Formula; Symmetry; System; Theory; E_form [eV]
GaIn2Sb3; No. 156; neutral vacant antimony site (next to 4 In), 24-atom simulation cell, with respect to the elemental phases; PET-MAD-S 1.6 (machine-learned potential); 2.56
AgBr2Cu; No. 115; neutral vacant bromine site, 32-atom simulation cell, with respect to the elemental phases; r2SCAN; 2.19